Q: What does DFT (LDA) give for Ge substituting for Sn in Sr4SnO6 (R-3c) (1 in 4) (remark: doubtful: it includes the strain energy of another functional's geometry)?
A: The substitution energy is -0.3 eV.